DFT results

* SrFeO3 (space group C2221): r2SCAN+U splitting between the top valence band and the next same-spin band 0.39 eV
* Y2PaMoO8 (space group Cmmm, orthorhombic): hybrid DFT (HSE06) theoretical band gap 2.26 eV
* MnBe2 (space group P6_3/mmc, hexagonal): DFT (r2SCAN) number of electrons in occupied 3d states per Mn atom 5.6, manganese 3d band centre (filled states only, Fermi level at zero) -2.83 eV
* Hf4Fe3Cu (space group P4/mmm, tetragonal): DFT (r2SCAN) minimum Hf–Fe interatomic distance 2.70 Å, minimum Hf–Cu interatomic distance 2.80 Å
* Hg2(H4TeO6)(H6TeO6)·2H2O (space group P-1, triclinic): r2SCAN+SOC r2SCAN band gap with spin-orbit coupling 3.50 eV
* Mg4PdGa (space group I422, tetragonal): DFT (r2SCAN) unscreened Drude plasma energy 5.82 eV, smallest eigenvalue of the unscreened plasma frequency tensor 5.64 eV, position of the lowest plasmon resonance 12.04 eV, plasmonic FOM (−Re ε/Im ε) at 633 nm 1.1, opaque-surface solar absorptance α_sol 22 %, luminous transmittance T_lum for a 10 nm thin film 25 %
* Gd2H4Te (space group R-3m, rhombohedral): r2SCAN shifted to the HSE06 gap theoretical onset–gap separation (E_onset − E_gap) 0.46 eV, optical absorption edge at 10 μm⁻¹ (direct transitions only) 2.54 eV, α at 589 nm (direct transitions only) 0.00 per μm, η_max of an ideal 0.5 μm thick solar cell (direct transitions only) 11.6 %
* NiRh5S8 (space group F-43m, cubic): DFT (r2SCAN) Im ε_inter at ħω = 3 eV 13, Im ε_inter at ħω = 5 eV 7.1
* Sr3ZnIrO6 (space group C2/c): r2SCAN shifted to the HSE06 gap refractive index at 589 nm in a direction 42° from the a axis 1.20, refractive index along the b axis at 589 nm 1.48, refractive index n for 589 nm light polarised at 39° to the c axis 1.46
* Ra2YOsO6 (space group Fm-3m, cubic): DFT (r2SCAN) heat of formation -2.71 eV per atom
* Sr6P2NS (space group P2_1/c, monoclinic): r2SCAN+rVV10 theoretical band gap 0.00 eV
* Zr3NiRhIrAl3 (space group P-6, hexagonal): DFT (r2SCAN) avg. Bader charge (Zr) 1.61 e, avg. Bader charge (Ni) -2.98 e, avg. Bader charge (Rh) -2.46 e, avg. Bader charge (Ir) -2.99 e, avg. Bader charge (Al) 1.20 e
* V2Te3 (space group R-3c, rhombohedral): DFT (r2SCAN) ω_p 1.37 eV, Fermi-surface rms average of v_F 1.53 ×10⁵ m/s, product of electrical resistivity ρ and carrier mean free path λ 49.2 ×10⁻¹⁶ Ω m², smallest intraband plasma frequency 1.34 eV, largest principal plasma frequency 1.42 eV, electrical resistivity times electron mean free path (ρ·λ) for transport along the best axis 48.4 ×10⁻¹⁶ Ω m²
* SmTbEr2N4 (space group P2/m, monoclinic): hybrid DFT (HSE06) (remark: 4f levels left out) theoretical lowest direct bandgap 0.79 eV
* C20H14ClNO2 (space group P-1, triclinic): r2SCAN+rVV10 size of the Cl NMR quadrupolar coupling C_Q 69.2 MHz, Cl NQR frequency ν_NQR (highest line) 34.7 MHz
* BaLa2Pt9 (space group R-3m): DFT (r2SCAN) unscreened Drude plasma energy 3.06 eV, smallest eigenvalue of the unscreened plasma frequency tensor 2.33 eV, plasmonic FOM (−Re ε/Im ε) at 633 nm 0.11, opaque-surface solar absorptance α_sol 41 %, luminous transmittance T_lum for a 10 nm thin film 21 %, hyperbolic window width 0.00 eV
* V3Rh4Ge (space group P21): DFT (r2SCAN) Bader volume averaged over V sites 9.6 Å^3, Bader volume averaged over Rh sites 16.8 Å^3, Bader volume averaged over Ge sites 13.4 Å^3
* Cu6Zn3As4S12 (space group P1): DFT (r2SCAN) effective electron mass at 26° to the [101] direction 0.74 m₀, conduction-band effective mass 22° off the bc-plane normal 1.6 m₀, effective electron mass at 17° to the [011] direction 1.7 m₀
* CrAuSn4 (space group P4/mcc, tetragonal): DFT (r2SCAN) minimum Au–Sn interatomic distance 2.77 Å, minimum Cr–Sn interatomic distance 2.83 Å
* TlPuVO6 (space group C2, monoclinic): DFT (r2SCAN) m(Pu) 1.64 Bohr magnetons
* MgPtAu (space group Cmcm, orthorhombic): DFT (r2SCAN) unscreened Drude plasma energy 5.92 eV, smallest eigenvalue of the unscreened plasma frequency tensor 5.40 eV, plasmonic FOM (−Re ε/Im ε) at 633 nm 0.46, opaque-surface solar absorptance α_sol 36 %, luminous transmittance T_lum for a 10 nm thin film 26 %, hyperbolic window width 0.00 eV
* SmVO3 (space group Pnma, orthorhombic): r2SCAN+U Bader volume averaged over Sm sites 14.6 Å^3, Bader volume averaged over V sites 7.6 Å^3, Bader volume averaged over O sites 12.0 Å^3
* Cs2KMnF6 (space group I4/mmm, tetragonal): r2SCAN+U electric field gradient (EFG) V_zz at cesium nuclei 2.80 ×10²¹ V/m², asymmetry parameter η of the Cs EFG tensor 0.00, size of the Cs NMR quadrupolar coupling C_Q 0.232 MHz, Cs NQR frequency ν_NQR (highest line) 0.050 MHz, electric field gradient (EFG) V_zz at potassium nuclei -1.28 ×10²¹ V/m², asymmetry parameter η of the K EFG tensor 0.00
* Ca3La2Mg4 (space group P-3m1, trigonal): DFT (r2SCAN) saturation magnetisation μ_0M_s 0.048 T, spin polarization at E_F 7 %